Simulation summary

Task: estimate the r2SCAN + spin-orbit coupling result for hole-type charge carriers in BiLa₃Te₃ (space group R3̄) (remark: The undoped crystal's own electrons and holes change the coefficient by 10 μV/K or more up to 10¹⁹ per cm³ at 600 K and up to 10²⁰ at 900 K, and the second set's often at heavier doping and lower temperature too. Those values, of which some even have their sign reversed, hang on the gap, and on giving electrons and holes the same relaxation time. r2SCAN usually makes a gap too narrow. HSE06 gives these bands a gap of 0.49 eV).
Answer: Seebeck coefficient (1e+18 cm⁻³ doping, 600 K) 24 μV K⁻¹, Seebeck coefficient (1e+19 cm⁻³ doping, 600 K) 340 μV K⁻¹, Seebeck coefficient (1e+20 cm⁻³ doping, 600 K) 211 μV K⁻¹ and Seebeck coefficient (1e+21 cm⁻³ doping, 600 K) 55 μV K⁻¹

Q: What does HSE06 + spin-orbit coupling give for conduction electrons in ZnCaSrSbP (space group Cmc2₁)?
A: The Seebeck coefficient (1e+18 cm⁻³ doping, 600 K) is -539 μV K⁻¹, the Seebeck coefficient (1e+19 cm⁻³ doping, 600 K) is -366 μV K⁻¹, the Seebeck coefficient (1e+20 cm⁻³ doping, 600 K) is -174 μV K⁻¹ and the Seebeck coefficient (1e+21 cm⁻³ doping, 600 K) is -36 μV K⁻¹.

Q: What does r2SCAN + spin-orbit coupling give for hole-type charge carriers in Pd₄Zr₃As₄ (space group Pm) (remark: The undoped crystal's own electrons and holes change the coefficient by 10 μV/K or more up to 10²⁰ per cm³ at 300 K, up to 10²¹ at 600 K and up to 10²¹ at 900 K, and the second set's often at heavier doping and lower temperature too. Those values, of which some even have their sign reversed, hang on the overlap, and on giving electrons and holes the same relaxation time. r2SCAN can close a real gap. HSE06 gives these bands no gap)?
A: The Seebeck coefficient (1e+18 cm⁻³ doping, 600 K) is 2 μV K⁻¹, the Seebeck coefficient (1e+19 cm⁻³ doping, 600 K) is 2 μV K⁻¹, the Seebeck coefficient (1e+20 cm⁻³ doping, 600 K) is 7 μV K⁻¹ and the Seebeck coefficient (1e+21 cm⁻³ doping, 600 K) is 35 μV K⁻¹.

Q: What does HSE06 + spin-orbit coupling give for hole-type charge carriers in Ta₂Sr₄O₉ (space group P6₃/m) (remark: The holes are so heavy that they may hop rather than move in bands, which the calculation assumes)?
A: The Seebeck coefficient (1e+18 cm⁻³ doping, 600 K) is 799 μV K⁻¹, the Seebeck coefficient (1e+19 cm⁻³ doping, 600 K) is 600 μV K⁻¹, the Seebeck coefficient (1e+20 cm⁻³ doping, 600 K) is 402 μV K⁻¹ and the Seebeck coefficient (1e+21 cm⁻³ doping, 600 K) is 203 μV K⁻¹.

Task: estimate the HSE06 + spin-orbit coupling result for hole-type charge carriers in In₂(C₂O₄)(SeO₃)₂·4H₂O (space group P1̄).
Answer: Seebeck coefficient (1e+18 cm⁻³ doping, 600 K) 710 μV K⁻¹, Seebeck coefficient (1e+19 cm⁻³ doping, 600 K) 512 μV K⁻¹, Seebeck coefficient (1e+20 cm⁻³ doping, 600 K) 314 μV K⁻¹ and Seebeck coefficient (1e+21 cm⁻³ doping, 600 K) 123 μV K⁻¹

Q: What does HSE06 + spin-orbit coupling give for hole-type charge carriers in Cd₂RuC₆N₆ (space group P3̄1m)?
A: The Seebeck coefficient (1e+18 cm⁻³ doping, 600 K) is 725 μV K⁻¹, the Seebeck coefficient (1e+19 cm⁻³ doping, 600 K) is 527 μV K⁻¹, the Seebeck coefficient (1e+20 cm⁻³ doping, 600 K) is 333 μV K⁻¹ and the Seebeck coefficient (1e+21 cm⁻³ doping, 600 K) is 161 μV K⁻¹.

Task: estimate the r2SCAN + spin-orbit coupling result for electrons in Bi2ZnO4 (space group C2/m).
Answer: Seebeck coefficient (1e+18 cm⁻³ doping, 600 K) -558 μV K⁻¹, Seebeck coefficient (1e+19 cm⁻³ doping, 600 K) -361 μV K⁻¹, Seebeck coefficient (1e+20 cm⁻³ doping, 600 K) -177 μV K⁻¹ and Seebeck coefficient (1e+21 cm⁻³ doping, 600 K) -56 μV K⁻¹

Q: What does r2SCAN + spin-orbit coupling give for conduction electrons in guanajuatite (Bi₂Se₃) (remark: The undoped crystal's own electrons and holes change the coefficient by 10 μV/K or more up to 10¹⁹ per cm³ at 900 K, and the second set's often at heavier doping and lower temperature too. Those values hang on the gap, and on giving electrons and holes the same relaxation time. r2SCAN usually makes a gap too narrow. HSE06 gives these bands a gap of 0.99 eV)?
A: The Seebeck coefficient (1e+18 cm⁻³ doping, 600 K) is -569 μV K⁻¹, the Seebeck coefficient (1e+19 cm⁻³ doping, 600 K) is -377 μV K⁻¹, the Seebeck coefficient (1e+20 cm⁻³ doping, 600 K) is -187 μV K⁻¹ and the Seebeck coefficient (1e+21 cm⁻³ doping, 600 K) is -60 μV K⁻¹.